Simulation summary

| formula | space group | case | method | result |
|---|---|---|---|---|
| Hägg carbide chi-Fe5C2 (001) surface | - | 9.7 Å film | PBEsol | ⟨d_NN⟩ 1.938 Å; slab thickness between the outermost nuclei 8.732 Å; closest atom–atom distance 1.883 Å |
| MoCo3Si5 (11-20) surface | P3m1 | 3.8 Å film | r2SCAN | ⟨d_NN⟩ 2.259 Å; slab thickness between the outermost nuclei 2.053 Å; closest atom–atom distance 2.171 Å |
| MnCoO4 | C2/m | 2D slab, 1 layer | r2SCAN+D3(BJ) | ⟨d_NN⟩ 1.873 Å; thickness d from the bottommost to the topmost atom 1.898 Å; a-axis length 2.833 Å; lattice parameter b 4.861 Å |
| LaNi2BiAs | P4/nmm | (100) surface, 8.8 Å film | r2SCAN | ⟨d_NN⟩ 2.569 Å; slab thickness between the outermost nuclei 7.498 Å; closest atom–atom distance 2.313 Å |
| WPt3Cu2 | P4/mmm | (101) surface, 5.4 Å film | r2SCAN | ⟨d_NN⟩ 2.553 Å; slab thickness between the outermost nuclei 4.476 Å; closest atom–atom distance 2.470 Å |
| VIr2 (001) surface | I4_1/amd | 11.5 Å film | r2SCAN | ⟨d_NN⟩ 2.646 Å; slab thickness between the outermost nuclei 9.533 Å; closest atom–atom distance 2.621 Å |
| ordered PbS0.5Se0.5 (001) surface | P4/nmm | 12.3 Å film | HSE06 | ⟨d_NN⟩ 2.780 Å; slab thickness between the outermost nuclei 8.929 Å; closest atom–atom distance 2.720 Å |
| Nb5Se4 (001) surface | I4/m | 3.4 Å film | r2SCAN | ⟨d_NN⟩ 2.595 Å; slab thickness between the outermost nuclei 2.801 Å; closest atom–atom distance 2.586 Å |